* SrTiO3 (perovskite, 8 f.u. cell, 4 Ba in place of Sr), one quasi-random cell, (001) film clamped to the lattice of SrMoO3, space group Cc: HSE06 on r2SCAN+rVV10 geometries (remark: not checked against measurements; for one orientation of the dopants) calculated band-gap energy 3.59 eV
* Si(100)-(2×1) with one OH and one H coadsorbed on each dimer in a non-alternating arrangement along the row, surface O atom (bonded to Si, and to Hf of the adsorbate; 0.2 Å above the adsorbate-free surface's top heavy atom) beside reacted Hf(NEtMe)4 (turned into C12H33HfN4 (with H from the slab, on O)), at a coverage of 0.42/nm²: r2SCAN+rVV10 (remark: other products may be lower) oxygen–silicon bond length 1.62 Å, interatomic distance of the O-Hf bond (substrate to adsorbate) 2.06 Å
* the gas-phase dissociation GeFI → GeF + I: CCSD(T)//ωB97X-D3(BJ) (remark: not checked against measurements) bond dissociation energy D_0 2.81 eV
* gas-phase reaction Ag(dmae) → Ag + dmae, dmae: 2-dimethylaminoethoxo: a collision-limit estimate on ωB97M-V//PBE0-D3(BJ) (remark: not checked against measurements) upper limit of log10 k∞ (k∞ in s⁻¹) at 200 °C -7.8, upper limit of log10 k∞ (k∞ in s⁻¹) at 300 °C -3.5, upper limit of log10 k∞ (k∞ in s⁻¹) at 400 °C -0.4
* ZrCl4 adsorbed on Ge(100)-(2×1), with one H on each dimer atom, coverage 0.78 per nm², intact: r2SCAN+rVV10 minimum Zr-H distance between adsorbate Zr and surface H 2.35 Å, largest change in Zr-Cl bond length on adsorption 0.025 Å
* otherwise Cl-terminated Si(001)-(2×1), reaction SiHCl(g) → SiHCl* (addition to dangling bonds; the Si atom bridges the two sites) at the two atoms of one dimer (bare Ge and bare Ge), 2.36 nm² surface cell: r2SCAN+rVV10 (remark: not checked against measurements) reaction energy relative to the separated reactants -3.05 eV
* wurtzite AlN with 8.33% Cr on the cation sublattice, zero pressure, one Al44Cr4N48 SQS: r2SCAN+rVV10 effective coordination number of Al 4.0, average bond length l_av of Al 1.890 Å, effective coordination number of Cr 4.0, average bond length l_av of Cr 1.967 Å, effective coordination number of N 4.0, average bond length l_av of N 1.895 Å
* Gd-doped zinc-blende AlN (8.33% of cations replaced), zero pressure, one Al44Gd4N48 SQS: HSE06 on r2SCAN+rVV10 geometries (remark: not checked against measurements; 4f levels left out) VBM position with the wurtzite VBM as zero, anion-aligned -0.15 eV, ΔCBM vs. wurtzite, anion alignment -0.81 eV
* splitting of surface-bound CH2CHCH2 into surface-bound CH2CHCH and H on the Co/Si-terminated (100) face of CoSi already carrying 13.7 adsorbed silicon atoms per square nanometer, surface cell area 1.17 nm²: RPBE//rev-vdW-DF2 (remark: the surface itself rearranges; the layer rearranges into a higher form than its reference, and a lower one may exist; the barrier may be far too high, as the path may not begin at the reactant's lowest pose) forward barrier E_a,fwd, referenced to the adsorbed reactant 1.84 eV
* monoclinic HfO2(010) between TiN(001) electrodes with 3.7 more O per nm², O atom (bonded to 1 Al at 1.84 Å and 2 Hf at 2.02 to 2.15 Å; bonded to the added Al; 4.1 Å into the monoclinic HfO2(010) from the electrode's outer plane) at Al on Hf's site (3.3 Å into the monoclinic HfO2(010) from the electrode's outer plane) in a stack: PBEsol ΔSCF on r2SCAN geometries (remark: atoms' shifts narrowly missed their lab check; one small model of the interface; the oxide's binding energies are probably too high) O 1s XPS peak position in binding energy (E_F = 0, calibrated to one measured peak) 530.58 eV
* CaCu5-type SrCu5: LAK (remark: not checked against measurements) ρ₀λ product along a (constant mean free path approximation) 13.7 ×10⁻¹⁶ Ω m², (ρ₀λ)_c, constant mean free path 7.24 ×10⁻¹⁶ Ω m², (ρ₀λ)_avg, average over transport directions, constant mean free path 10.6 ×10⁻¹⁶ Ω m²
* monoclinic HfO2, Hf-site vanadium, q = +1, defect density 1×10²⁰ cm⁻³, without phonon-carrier scattering, orientational average: PBEsol (partly with r2SCAN force constants) + T-matrix and Boltzmann transport (remark: the same calculation in r2SCAN missed its lab check on dopants that give free carriers; the defect's scattering is probably a little low; the host's anharmonic force constants fit less well than usual) phonon thermal conductivity at 200 K 17.1 W/m·K, phonon thermal conductivity at 400 K 8.54 W/m·K, phonon thermal conductivity at 600 K 5.90 W/m·K
* reaction 2 Al(C2H5)3(g) + 1/2 [Cu(Me-amd)]2(g) → CuAl2(s) + CH3CHNCH3(g) + 6 C2H4(g) + HCN(g) + 7/2 H2(g), Me-amd: N,N'-dimethylacetamidinate: ωB97M(2) with measured sublimation enthalpies and rev-vdW-DF2's formation energy of the solid (remark: the same calculation in ωB97M-V missed its lab check) change in enthalpy on reaction, ΔH, at 298 K 5.86 eV
* the gas-phase reaction HfI2 → HfI + I: a collision-limit estimate on PBE0-D3(BJ) (remark: not checked against measurements; spin-orbit coupling is treated only roughly) upper limit of log10 k∞ (k∞ in s⁻¹) at 200 °C -25.2, upper limit of log10 k∞ (k∞ in s⁻¹) at 300 °C -17.9, upper limit of log10 k∞ (k∞ in s⁻¹) at 400 °C -12.7
* β-Ga2O3, defect pair of a H interstitial and Ga-site Hf, charge 0, at a 6-fold site of Ga, Cs symmetry, local vibrational mode: the 3rd highest of 3: HSE06 at r2SCAN's lattice harmonic frequency calculated in the 80-atom host supercell with one k-point 1156 cm⁻¹
* Ga in place of one Ir atom 4.4 Å below the Ir(111) surface: r2SCAN+rVV10 on rescaled rev-vdW-DF2 geometries (remark: the same calculation in rev-vdW-DF2 missed its lab check on pure metals) substitution energy E_sub with GaH3 gas minus 3/2 H2 as the Ga reservoir and solid Ir as the Ir reservoir -1.84 eV